abstraction transition state of RhH(CO)4(g) + H(g) → Rh(CO)4(g) + H2(g), doublet pathway / ωB97X-D3(BJ) / breaking Rh–H bond length 1.59 Å / MBO(Rh–H) for the breaking bond 0.74 / length of the forming H–H bond 1.73 Å / Mayer bond index of the incipient H–H bond 0.05